{"compound": "indium monoselenide", "space_group": "Pmmn", "system": "In-site Cd (Cd_In) (6-fold site), 1/12 substitution", "method": "PBEsol", "density of states within about 0.4 eV of the Fermi energy [states/eV per atom]": 0.146}
{"compound": "W-Pt-Cu compound WPt2Cu", "space_group": "P4/mmm", "system": "(110) facet, 7.8 Å thin film", "method": "PBEsol", "calculated electronic band gap [eV]": 0.0}
{"compound": "H4MnSOCl2", "space_group": "C2", "method": "HSE06", "largest local magnetic moment (spin contribution) [Bohr magnetons]": 4.221}
{"compound": "ScNi2Ge2", "space_group": "I4/mmm", "method": "r2SCAN", "calculated electronic band gap [eV]": 0.0}